compound; case; method; remark; bond dissociation energy D_0 [eV]
cleavage of the ZrF3(C2H4)–F bond in gas-phase ZrF4(C2H4); -; r2SCAN-D4//ωB97X-D3(BJ); not checked against measurements; 5.85
reaction ZnCl2(C2H4)(g) → ZnCl2(g) + C2H4(g); -; ωB97M-V//ωB97X-D3(BJ); not checked against measurements; 0.33
gas-phase dissociation AlMe2(OH) → AlMe2 + OH; -; B2GP-PLYP-D3(BJ)//ωB97X-D3(BJ); not checked against measurements; 5.59
the gas-phase dissociation MoO3 → MoO2 + O; -; CCSD(T)//ωB97X-D3(BJ); "not checked against measurements; some of this molecule's thresholds have a large triples correction"; 5.98
cleavage of the CBrI2–Cl bond in gas-phase CClBrI2; -; B2GP-PLYP-D3(BJ)//ωB97X-D3(BJ); not checked against measurements; 2.80
gas-phase dissociation HfCl3(NEtMe) → HfCl2(NEtMe) + Cl; -; r2SCAN-D4//ωB97X-D3(BJ); not checked against measurements; 5.32
cleavage of the VH2–O bond in gas-phase V(O)H2; -; CCSD(T)//ωB97X-D3(BJ); "not checked against measurements; some of this molecule's thresholds have a large triples correction"; 6.67
reaction Co(SiCl3)(g) → Co(g) + SiCl3(g); -; B2GP-PLYP-D3(BJ)//ωB97X-D3(BJ); not checked against measurements; 2.69
cleavage of the SiH3O–O bond in gas-phase SiH3OO; parent molecule: silylperoxyl radical; CCSD(T)//ωB97X-D3(BJ); not checked against measurements; 2.59
cleavage of the AlH–I bond in gas-phase AlHI; -; PBE0-D3(BJ)//ωB97X-D3(BJ); not checked against measurements; 2.39
gas-phase dissociation Zn(allyl)Me → Zn(allyl) + CH3; -; B2GP-PLYP-D3(BJ)//ωB97X-D3(BJ); not checked against measurements; 2.95
gas-phase dissociation GaCl2(dmae) → GaCl(dmae) + Cl; dmae: 2-dimethylaminoethoxo; ωB97M-V//ωB97X-D3(BJ); not checked against measurements; 4.56
reaction AgCl(PH3)(g) → AgCl(g) + PH3(g); -; CCSD(T)//ωB97X-D3(BJ); not checked against measurements; 1.37
the gas-phase dissociation CF3COOH → CF3CO + OH; parent molecule: trifluoroacetic acid; B2GP-PLYP-D3(BJ)//ωB97X-D3(BJ); not checked against measurements; 4.58
the gas-phase dissociation GeEt3Cl → GeEt2Cl + C2H5; -; B2GP-PLYP-D3(BJ)//ωB97X-D3(BJ); not checked against measurements; 3.23
gas-phase dissociation AlMe2(dmae) → AlMe2 + dmae; dmae: 2-dimethylaminoethoxo; B2GP-PLYP-D3(BJ)//ωB97X-D3(BJ); not checked against measurements; 5.98